{"compound": "2×1-reconstructed (100) face of silicon with each row consisting of identically oriented OH–Si–Si–H dimers", "system": "band of the antisymmetric deformation of CH3 bonded to N (mixed with the antisymmetric deformation of CH3 bonded to C; the lower in wavenumber of 2 such; 3 modes per cell) at the reacting site after the step O-H* + Hf(NEtMe)4 → O-Hf(NEtMe)3* + HNEtMe, cell covering 1.2 square nanometres", "method": "rev-vdW-DF2", "remark": "not checked against measurements; the product may have lower forms", "IR intensity per cell with the field normal to the surface [km/mol]": 5.1}
{"compound": "α-cristobalite SiO2(101) with 4.9 single silanols per nm²", "system": "band of the Si-O stretch of O bonded to Hf and Si (mixed with the Hf-O stretch of O bonded to Hf and Si; one mode per cell) at the reacting site after the step Hf-O-H* + HfCl4 → Hf-O-HfCl3* + HCl (earlier: HfCl4 binds at O-H and loses Cl as HCl, then H2O replaces the grafted group's Cl with OH, releasing HCl (three times)), 1.6 nm² cell", "method": "rev-vdW-DF2", "remark": "not checked against measurements; the product may have lower forms", "IR intensity per cell with the field normal to the surface [km/mol]": 260}
{"compound": "amorphous HfO2 with 6.7 OH/nm²", "system": "band of the torsion of OH bonded to Hf (the lower in wavenumber of 2 such; one mode per cell), cell covering 1.2 square nanometres", "method": "rev-vdW-DF2", "remark": "not checked against measurements; one small patch, and a learned potential made the glass; less sure, as it couples to atoms that were held", "IR intensity per cell with the field normal to the surface [km/mol]": 38}
{"compound": "β-Si3N4(0001) covered with NH2 (6.0 nm⁻²) and NH (6.0 nm⁻²)", "system": "band of the antisymmetric Si-N stretch of NH bonded to two Si (one mode per cell) at the reacting site after the step N-H* + SiMe3(NMe2) → N-SiMe2(NMe2)* + CH4, cell covering 1.5 square nanometres", "method": "DFT (PBEsol)", "remark": "not checked against measurements; the product may have lower forms; rough, from few k-points", "IR intensity per cell summed over both in-plane directions [km/mol]": 66}